DFT results

HSE run on Re₂NiO₈(110) slab (No. 12), terminated by a half-occupied layer of O, with a half-occupied layer of O and Re beneath, from the bulk band edges finished: electron affinity (EA) = 5.0 eV
HSE run on HfSe₃(10-1) slab (No. 11), Se-terminated, with 2 Se beneath, from the bulk band edges finished: electron affinity (EA) = 4.6 eV
HSE run on Al₃LaCaO₇(001) slab (No. 4), O-terminated, with LaAlO beneath, from the bulk band edges finished: electron affinity (EA) = 1.9 eV
HSE run on C₉H₁₀AgNO₃(001) slab (No. 4), H-terminated, with H and C beneath, from the bulk band edges finished: electron affinity (EA) = 1.5 eV
HSE run on 2H epsilon-GaSe(0001) slab, Se-terminated, with Ga beneath, from the bulk band edges finished: electron affinity (EA) = 3.6 eV [expt.: GaSe (phase not stated): electron affinity 3.35 eV]
r²SCAN run on CrLa₂O₆(310) slab (No. 15), O-terminated, with 4 O beneath, from the bulk band edges finished: electron affinity (EA) = 4.5 eV
HSE run on IrCuSiS₄(110) slab (No. 74), terminated by a half-occupied layer of Cu, with 2 S beneath, from the bulk band edges finished: electron affinity (EA) = 4.0 eV
r2SCAN+U run on MoLaO₄(110) slab (No. 15), La-terminated, with O beneath, from the bulk band edges finished: electron affinity (EA) = 2.0 eV
HSE run on Ta₃O₇F(010) slab (No. 65), O-terminated, with Ta beneath, from the bulk band edges finished: electron affinity (EA) = 3.5 eV
HSE run on Ba₆Si₂O(001) slab (No. 14), terminated by a half-occupied layer of O, with 2 Ba beneath, from the bulk band edges finished: electron affinity (EA) = 1.9 eV
r²SCAN run on HfGeO4 (I41/a), (001) surface, ending in 2 O over HfGe, from the bulk band edges finished: electron affinity (EA) = 3.1 eV
HSE run on CaAgVO4 (Pnma), (010) surface, ending in O over CaAgVO2, from the bulk band edges finished: electron affinity (EA) = 3.4 eV